Calculated properties

formula; functional; remark; adsorption energy relative to the free atom (negative = bound) [eV]
lone tungsten adatom on a pseudomorphic Cu monolayer film on Ir(111); RPBE; "the same calculation in r2SCAN+rVV10 missed its lab check on metal adatoms; the adatom is metastable, as it's lower once it enters or rearranges the surface; it's partly embedded in the top layer; the added element's arrangement is assumed"; -4.368
single Ge atom adsorbed on Si(111) with a monolayer of Cl (one atop each top-layer Si atom); HSE06+D3(BJ)//r²SCAN+rVV10; "not checked against measurements; the adatom is metastable, as it's lower once it enters or rearranges the surface; D3's coefficients switch near this geometry"; -1.096
a single Ta adatom on monolayer h-BN under 3% of biaxial tension; HSE06+D3(BJ)//r²SCAN+rVV10; the same calculation in r2SCAN+rVV10 missed its lab check on metal adatoms; -0.824
iron adatom on molybdenum (211); PBEsol; the same calculation in r2SCAN+rVV10 missed its lab check on metal adatoms; -5.225